Computed values

| crystal | case | theory | remark | segregation energy from the film's middle (negative if favorable) [eV per Ga] |
|---|---|---|---|---|
| vacuum-separated Hf0.5Zr0.5O2 (001) slab containing 6 cation planes and constructed from the non-centrosymmetric orthorhombic structure (space group Pca2_1) | polarization along c, alternating Hf and Zr planes, 1×2 surface cell, 2 × (OH⁻ on +P, H⁺ on −P), 2 Ga on Hf sites and 1 O vacancy per 53 Å² cell, dopants in the surface cation layer on the −P side | PBEsol on r2SCAN+rVV10 geometries | the same calculation in r2SCAN+rVV10 missed its lab check; includes a lasting rearrangement of the host; the doped film is only metastable with the dopants in the middle; includes a lasting rearrangement of the host with the dopants in the middle; includes a rearrangement of a face with the dopants in the middle | -0.732 |